Calculated properties

Q: What does rev-vdW-DF2 give for SiF3N(CH3)2* dissociation into N(CH3)2* and SiF3* on the Co/Si-terminated CoSi2(110) surface (remark: a lower path, on which other bonds change too, may exist)?
A: The N-Si distance in the transition state (breaking bond) is 1.91 Å, the magnitude of the transition state's imaginary frequency (rigid slab) is 92 cm-1, the net Bader charge on the adsorbate in the transition state is -0.37 e and the zero-point correction to the forward barrier is -0.03 eV.